Computed values

ωB97M-V without VV10//ωB97X-D3(BJ) run on gaseous MoCp2Br, name: bromobis(cyclopentadienyl)molybdenum (remark: not checked against measurements) finished: static electronic polarizability (α_xx + α_yy + α_zz)/3 = 23.6 Å3
ωB97M-V without VV10//ωB97X-D3(BJ) run on gaseous B(SiH3)3, name: tris(silyl)borane (remark: not checked against measurements) finished: static electronic polarizability (α_xx + α_yy + α_zz)/3 = 15.7 Å3
ωB97M-V without VV10//ωB97X-D3(BJ) run on gaseous Si(SH)3, name: tris(sulfanyl)silicon (remark: not checked against measurements) finished: static electronic polarizability (α_xx + α_yy + α_zz)/3 = 14.5 Å3
ωB97M-V without VV10//ωB97X-D3(BJ) run on gaseous GeH3(iBu), name: isobutylgermane (remark: not checked against measurements) finished: static electronic polarizability (α_xx + α_yy + α_zz)/3 = 12.6 Å3